Simulation summary

| Crystal | Symmetry | System | Method | Remark | Electron spin dipole-dipole part of the fine-structure parameter D [MHz] | Magnitude of the spin-spin contribution to the fine-structure parameter E [MHz] |
|---|---|---|---|---|---|---|
| 4H-SiC | - | C-Mg pair (CSi–MgSi), 4H polytype, charge +1, spin 3/2, on the hexagonal site of Si and the quasi-cubic site of Si, about Cs symmetry | DD-PBE0 on HSE06 geometries | such values missed their lab check; not corrected for spin contamination; values under 150 MHz may be the supercell's | 531 | 54 |
| C | Fd-3m | Mg on C's site next to O on C's site, charge +1, spin 3/2, about Cs symmetry | HSE06 | such values missed their lab check; the ground state is unsure; not corrected for spin contamination; D's sign means little | -728 | 229 |